DFT results

| crystal | symmetry | case | theory | result | observed |
|---|---|---|---|---|---|
| CsSb2F7 | C2/c | gap: HSE06, wavelength: 589, thickness: 500 | an independent-particle absorption spectrum (r²SCAN, shifted to HSE06's gap) | computed height of the onset of absorption above the band gap 0.44 eV; refractive index at 589 nm 1.64; birefringence at 589 nm 0.072 | - |
| HfZr2N4 | Cmcm, #63 | - | an independent-particle absorption spectrum (r²SCAN, shifted to HSE06's gap) | computed height of the onset of absorption above the band gap 0.78 eV; birefringence at 589 nm 0.635; refractive index at 589 nm 3.40 | - |
| Hg2WO4 | C2/c, #15 | gap: G0W0, wavelength: 589, thickness: 500 | an independent-particle absorption spectrum (r²SCAN, shifted to G0W0's gap) | computed height of the onset of absorption above the band gap 0.16 eV; refractive index at 589 nm 2.38; birefringence at 589 nm 0.467 | - |
| stannite Cu2ZnSiTe4 | - | gap: own, wavelength: 589, thickness: 500 | r²SCAN | computed height of the onset of absorption above the band gap 0.18 eV; computed Kane energy of the transition across the least direct gap 2.93 eV; refractive index at 589 nm 3.48; birefringence at 589 nm 0.572 | - |
| Li2ZrN2 | P-3m1, #164 | gap: HSE06, wavelength: 589, thickness: 500 | an independent-particle absorption spectrum (r²SCAN, shifted to HSE06's gap) | computed height of the onset of absorption above the band gap 0.77 eV; refractive index at 589 nm 2.69; birefringence at 589 nm 0.343 | - |
| BaGa2GeS6 | P1 | - | an independent-particle absorption spectrum (r²SCAN, shifted to HSE06's gap) | computed height of the onset of absorption above the band gap 0.14 eV; birefringence at 589 nm 0.061; refractive index at 589 nm 2.41 | - |
| ZnAlAsS | R3m, #160 | gap: HSE06, wavelength: 589, thickness: 500 | an independent-particle absorption spectrum (r²SCAN+rVV10, shifted to HSE06's gap) | computed height of the onset of absorption above the band gap 0.60 eV; refractive index at 589 nm 2.72; birefringence at 589 nm 0.005 | - |
| jacobsite (MnFe2O4) | - | gap: HSE06, wavelength: 589, thickness: 30 | an independent-particle absorption spectrum (r²SCAN+U, shifted to HSE06's gap) | computed height of the onset of absorption above the band gap 0.57 eV; refractive index at 589 nm 2.58; birefringence at 589 nm 0.000 | refractive index 2.3 (jacobsite, at 589 nm) |